Computed values

formula & space group & method & formation energy [eV atom⁻¹] \\
\hline
TiNbSiC & P6_3mc, hexagonal & DFT-r2SCAN & -0.77 \\